Simulation summary

v2-sregTM gives cubic AsTe [Fm-3m] ([001]–[110] shear strain: +1.2%) a D(E) averaged from about 0.2 eV below to about 0.2 eV above EF of 0.511 states/eV per atom and a Fermi velocity averaged over the Fermi surface of 15.25 10⁵ m/s.

Measurements on unstrained SnO (P4/nmm) find a band gap of 0.7 eV. HSE06+D3(BJ) gives orthorhombic SnO [Pmn21] ([001]–[010] shear strain: +3.6%) a calculated Eg of 2.05 eV.